According to r2SCAN+rVV10, Zr<sub>3</sub>GeO<sub>8</sub> (I-42m) has a compression modulus of 224 GPa.
According to r²SCAN, Ca23Hf4GeO32 (Cm) has a compression modulus of 103 GPa.
According to r²SCAN, LaMgRh intermetallic (Pnma) has a compression modulus of 71 GPa.
According to r²SCAN, Sc5Te (P4/mmm) has a compression modulus of 63 GPa.
According to r²SCAN, Ag<sub>16</sub>Cu<sub>8</sub>PtO<sub>32</sub>P<sub>7</sub> (P1) has a compression modulus of 76 GPa.
At the r2SCAN+rVV10 level, CaZn<sub>2</sub> intermetallic (Imma) shows a compression modulus of 53 GPa.
At the r²SCAN level, TiPt<sub>2</sub> intermetallic (Immm) shows a compression modulus of 234 GPa.
At the PBEsol level, La<sub>8</sub>Ge<sub>5</sub>Bi (I-4) shows a compression modulus of 54 GPa.
At the r²SCAN level, Sc<sub>4</sub>P<sub>3</sub>Te (P6<sub>3</sub>/mmc) shows a compression modulus of 93 GPa.
At the r²SCAN level, Pd2Te (Pnma) shows a compression modulus of 111 GPa.
At the r²SCAN level, zirconium nickel arsenide (Zr<sub>4</sub>Ni<sub>3</sub>As<sub>8</sub>) (P-4m2) shows a compression modulus of 134 GPa.
According to r²SCAN, La2InGe2 (P4/mbm) has a compression modulus of 61 GPa.
At the r²SCAN level, bismuth scandium hafnium sulfide (Bi<sub>15</sub>Sc<sub>16</sub>HfS<sub>48</sub>) (R3) shows a compression modulus of 66 GPa.
According to r²SCAN, K<sub>2</sub>Cs<sub>2</sub>TeO<sub>5</sub> (P4<sub>2</sub>/mnm) has a compression modulus of 41 GPa.
At the r2SCAN+rVV10 level, Ca<sub>3</sub>CuAg<sub>2</sub> intermetallic (Pnma) shows a compression modulus of 39 GPa.
At the r²SCAN level, ordered YTe<sub>0.5</sub>Se<sub>0.5</sub> (R3m) shows a compression modulus of 74 GPa.
At the r²SCAN level, GdAuAl<sub>2</sub> intermetallic (Cmcm) shows a compression modulus of 101 GPa.
At the r²SCAN level, hafnium telluride (Hf<sub>2</sub>Te) (P6<sub>3</sub>/mmc) shows a compression modulus of 106 GPa.
According to PBEsol, HfTiAl (P63/mmc) has a compression modulus of 120 GPa.
According to r2SCAN+D4, VSe5 (Cmcm) has a compression modulus of 30 GPa.
According to r2SCAN+U, double perovskite WCrCa<sub>2</sub>O<sub>6</sub> has a compression modulus of 184 GPa.
According to r²SCAN, Y<sub>4</sub>CO<sub>3</sub> (Pm-3m) has a compression modulus of 154 GPa.
According to r²SCAN, La<sub>2</sub>Ni<sub>15</sub>In<sub>11</sub> intermetallic (Cm) has a compression modulus of 121 GPa.
At the r²SCAN level, CdHg<sub>2</sub>Te<sub>2</sub>Se (Cmc2<sub>1</sub>) shows a compression modulus of 43 GPa.
At the r²SCAN level, nickel iron vanadium oxide (NiFeV<sub>4</sub>O<sub>12</sub>) (C2/m) shows a compression modulus of 61 GPa.
At the r²SCAN level, Zr<sub>2</sub>IrZn intermetallic (P2<sub>1</sub>/m) shows a compression modulus of 136 GPa.
At the r2SCAN+U level, Mo<sub>4</sub>P<sub>7</sub>O<sub>24</sub> (P-1) shows a compression modulus of 90 GPa.
At the r2SCAN+rVV10 level, La<sub>2</sub>Sc<sub>3</sub>Ga<sub>4</sub> intermetallic (P2<sub>1</sub>/c) shows a compression modulus of 69 GPa.
According to PBEsol, Nb<sub>2</sub>Cu intermetallic (Fmmm) has a compression modulus of 177 GPa.
At the r²SCAN level, Ca<sub>2</sub>Mg<sub>7</sub> intermetallic (R-3m) shows a compression modulus of 33 GPa.
At the r2SCAN+rVV10 level, lithium cerium zinc arsenide (LiCeZnAs<sub>2</sub>) (P3m1) shows a compression modulus of 65 GPa.
According to r2SCAN+rVV10, CrCuAs<sub>2</sub>S<sub>6</sub> (P2<sub>1</sub>/c) has a compression modulus of 37 GPa.